Task: estimate the r²SCAN+rVV10 result for Cs$_3$RbF [P2$_1$/c, no. 14].
Answer: average volume per atom 82.4 Å³ per atom